r²SCAN run on TiSi39C40 (Pm), (10-1) surface (remark: may be polar) finished: surface energy = 3.92 J/m2
r2SCAN+rVV10 run on LaBN2 (P21), (10-1) surface finished: surface energy = 1.30 J/m2
r²SCAN run on cubic Mg4Se3S(111) surface (P-43m, #215) finished: surface energy = 0.67 J/m2
GGA-PBEsol run on hexagonal vanadium disilicide(11-21) surface finished: surface energy = 2.23 J/m2
r²SCAN run on orthorhombic niobium hydride Nb2H3(101) surface (Fdd2, #43) finished: surface energy = 1.01 J/m2
r²SCAN run on delta-tungsten mononitride(10-11) surface (P-6m2, #187) finished: surface energy = 1.57 J/m2
r²SCAN run on monoclinic ScZr4Os5 intermetallic (C2/m, #12), (13-2) surface plane finished: surface energy = 2.82 J/m2
r²SCAN run on rhombohedral barium scandium oxide Ba3Sc4O9(02-27) surface (R-3, #148) (remark: perhaps lowered by a distortion) finished: surface energy = 1.07 J/m2
r²SCAN run on Sc2ReTc3 (P63/mmc), (20-23) surface finished: surface energy = 2.60 J/m2
r²SCAN run on Mg2GaSbN4 (I-4), (105) surface (remark: may be polar) finished: surface energy = 1.97 J/m2
r²SCAN run on hexagonal LaIr3SiB(11-21) surface (P-6m2, #187) finished: surface energy = 1.60 J/m2
r2SCAN+rVV10 run on orthorhombic chromium trioxide (CrO3) (Pnma, #62), (301) surface plane, no spin finished: surface energy = 0.23 J/m2